A two-dimensional structure of InGaSe₂ (space group P-3m1, trigonal) (1L) was studied in r2SCAN+D4 (remark: doubtful: it includes the strain energy of another functional's geometry), where its energy of formation equals -0.6 eV per atom.
A sheet of TaMoAs2I2 (space group Cm) (2 layers) was studied in rev-vdW-DF2, where its density of states within about 0.2 eV of the Fermi level equals 0.407 states/eV per atom.